Q: What does r²SCAN+rVV10 give for a surface Ga atom (bonded to 3 O, and to C of the adsorbate; 1.1 Å below the adsorbate-free surface's top heavy atom) beside intact adsorbed CF2 on amorphous InGaZnO4 with a surface OH density of 6.9 nm⁻² (coverage 0.86 per nm²) (remark: one small patch, and a learned potential made the glass; the surface is metastable, as it has a lower form; a bond of the surface opens)?
A: The distance from Ga to its nearest bonded O neighbour is 1.81 angstrom, the longest Ga–O bond is 1.93 angstrom and the r(Ga_surf–C_ads) is 2.01 angstrom.